Computed values

formula & symmetry & case & method & remark & conduction-band effective mass [m_0] \\
\hline
In4GaAlN6 & No. 156 & - & LDA & doubtful: the gap is so narrow that the bands may be inverted & 0.05 \\
InCu7O4 & No. 10 & uniaxial strain ∥ [001]: -1.5% & PBE & doubtful: the gap is so narrow that the bands may be inverted & 0.21 \\
Hf3Ge3N8 & R3 & - & PBEsol & - & 0.31 \\
Pb3ZrTi2O9 & No. 65 & - & PBEsol & - & 0.69 \\